Within BLYP, Al substituting for Ru in RuIrO4 (P-421m) (1 in 4) is found to have a ΔE$_{sub}$ of -4.44 eV.
A Cd dopant on an Al site (site 5 of 6) in ordered AlAs$_{0.5}$P$_{0.5}$ (P3m1, trigonal) (sublattice concentration 1/18) was studied in LDA, where its ΔE$_{sub}$ equals 1.63 eV.
A C dopant on a N site in AsGaInN (R3m, rhombohedral) (sublattice concentration 1/7) was studied in PBE+D3(BJ) (remark: doubtful: it includes the strain energy of another functional's geometry), where its ΔE$_{sub}$ equals 1.78 eV.
Within LDA, a Ge dopant on an Al site (3-fold site) in Al$_2$NP (P3m1, trigonal) (sublattice concentration 1/18) (remark: doubtful: it includes the strain energy of another functional's geometry) is found to have a ΔE$_{sub}$ of 2.29 eV.
Within PBE, a Ta dopant on a Nb site in CNbTi (P3m1, trigonal) (sublattice concentration 1/9) is found to have a ΔE$_{sub}$ of -0.11 eV.
A Cl dopant on a S site in HfSTe (P3m1, trigonal) (sublattice concentration 1/9) was studied in PBE+D3(BJ), where its ΔE$_{sub}$ equals 0.28 eV.
A Bi dopant on a Te site (next to 1 Ti and 2 V) in a sheet of Te$_4$TiV (sublattice concentration 1/24) was studied in PBEsol (remark: doubtful), where its ΔE$_{sub}$ equals 0.98 eV.
A Ta dopant on a Hf site in HfSi$_2$ (Fddd, orthorhombic) (sublattice concentration 1/12) was studied in SevenNet-l3i5 (machine-learned potential), where its ΔE$_{sub}$ equals 0.11 eV.
A Zr dopant on a Ti site in Au$_2$Ti (I4/mmm, tetragonal) (sublattice concentration 1/9) was studied in MACE-MPA-0 (machine-learned potential), where its ΔE$_{sub}$ equals -0.29 eV.
Within PBEsol, Cs substituting for Rb in RbMo3Te3 (P63/m) (1 in 4) is found to have a ΔE$_{sub}$ of -0.12 eV.
Within r²SCAN, a Si dopant on an As site in AsNbO$_5$ (P4/nmm, tetragonal) (sublattice concentration 1/4) is found to have a ΔE$_{sub}$ of -2.97 eV.
Within PBE, a Pb dopant on a Ta site in ordered Nb$_{0.5}$Ta$_{0.5}$C (P4/mmm, tetragonal) (sublattice concentration 1/8) is found to have a ΔE$_{sub}$ of 7.87 eV.
Within PET-OMAD-S (machine-learned potential), a Te dopant on a P site in ordered NbAs$_{0.5}$P$_{0.5}$ (Imm2, orthorhombic) (sublattice concentration 1/9) is found to have a ΔE$_{sub}$ of 2.04 eV.
Within PET-OMat-S (machine-learned potential), Sn substituting for P in TaPO5 (C2/c) (1 in 4) is found to have a ΔE$_{sub}$ of 5.40 eV.
A Hf dopant on a Sc site (site 3 of 3) in ordered Sc$_{0.875}$Al$_{0.125}$N (Cmmm, orthorhombic) (sublattice concentration 1/14) was studied in LDA (remark: doubtful), where its ΔE$_{sub}$ equals -0.62 eV.
A Sb dopant on a Si site in O$_3$SiSr (Pm$\bar{3}$m, cubic) (sublattice concentration 1/8) was studied in PET-OMat-S (machine-learned potential), where its ΔE$_{sub}$ equals 4.91 eV.